{"formula": "YRh2P2", "sg": "P4/nmm", "xc": "EV93", "D(E) averaged from about 0.2 eV below to about 0.2 eV above EF [states/eV per atom]": 0.506}
{"formula": "monoclinic tin ditelluride (SnTe2)", "sg": "P2_1/c", "xc": "r2SCAN+D3(BJ)", "E_f [eV per atom]": -0.13}
{"formula": "trigonal Pd2TeSe6", "sg": "P-31m", "xc": "optB88-vdW", "bulk modulus B [GPa]": 58}
{"formula": "tetragonal TaRb2FrTe4", "sg": "I-42m", "xc": "HSE", "unit-cell edge length a [angstrom]": 8.918, "unit-cell parameter c [angstrom]": 9.455, "density [g cm⁻³]": 4.793, "mean NN distance [angstrom]": 3.027}
{"formula": "KUO3", "sg": "Pm-3m", "xc": "GGA-PBEsol", "remark": "without LO-TO splitting", "highest-frequency Γ mode without LO–TO splitting [1/cm]": 442}
{"formula": "InNiSb", "sg": "F-43m", "xc": "GGA-PBEsol", "elastic stiffness constant C44 [GPa]": 32.49, "Hill-averaged Poisson ratio": 0.329, "aggregate compressional wave velocity VP [km/s]": 4.205, "polycrystalline shear wave velocity [km/s]": 2.125, "ΘD (elastic) [K]": 262.5}
{"formula": "orthorhombic Ag3Ta5", "sg": "Cmm2", "xc": "HSE", "calculated energy gap [eV]": 0.00}
{"formula": "tetragonal CdRb2GeSe4", "sg": "I-4", "case": "[100]–[001] shear strain: +3%", "xc": "GGA-PBEsol", "hole eff. mass (directional harmonic avg.) [m0]": 0.644, "E(ε) − E(0) [meV per atom]": 0.778, "σ_shear [GPa]": 0.265}